[r2SCANh] Sr16SnGe15O48 [Fm-3m]: calculated band gap E_g = 2.06 eV
[r2SCAN meta-GGA] La2Ga2Ge [Cmcm, orthorhombic]: calculated band gap E_g = 0.00 eV
[HSE06 hybrid DFT] BiMgCrO5 [P21/c, monoclinic]: calculated band gap E_g = 1.92 eV
[HSE06 hybrid DFT] cubic potassium metatantalate: calculated band gap E_g = 3.59 eV; vs experimental value: band gap = 3.5 eV (perovskite)